[MACE-MPA-0 (machine-learned potential)] NiAsO4 [I4_1md] (remark: doubtful: the cell is unstable against strain in DFT): shear modulus (Hill average) = 69.44 GPa, Young's modulus (Hill average) = 183.1 GPa, elastic constant C11 = 316.5 GPa, elastic constant C12 = 13.06 GPa, elastic constant C13 = 135.9 GPa, elastic constant C33 = 360.6 GPa
[vdW-DF3-opt2] FeHf6Te2 [P31m]: density of states within about 0.4 eV of the Fermi level = 0.723 states/eV per atom
[PET-OMat-S (machine-learned potential)] Zr3Pd3Zn2Al [Cm], Cu substituting for Zn, 1 in 12: substitution energy = 0.46 eV
[r²SCAN+rVV10] CoHf3Ge2 [Pnma], (0 0 1) surface plane, 10.3 Å thin film: density of states within about 0.2 eV of the Fermi level = 0.653 states/eV per atom
[DFT (LDA)] Pd3PtZnCd [I4/mmm] (remark: doubtful: it includes the strain energy of another functional's geometry): energy of formation = -0.29 eV/atom
[WC] ZnCaSi [P6_3/mmc]: density of states within about 0.4 eV of the Fermi level = 0.287 states/eV per atom
[hybrid DFT (HSE06)] Cu2PS4 [I-42m], Sb substituting for P, 1 in 8 (remark: doubtful: it relaxed to a cell whose proportions differ from the given one's by over 8%): density of states within about 0.4 eV of the Fermi level = 0.511 states/eV per atom
[hybrid DFT (HSE06)] Cd4SnSe5 [C2/m]: density of states within about 0.4 eV of the Fermi level = 0.077 states/eV per atom